Simulation summary

crystal, symmetry, functional, volume [A^3/atom]
AcSi2, P6/mmm, r2SCAN+rVV10, 23.5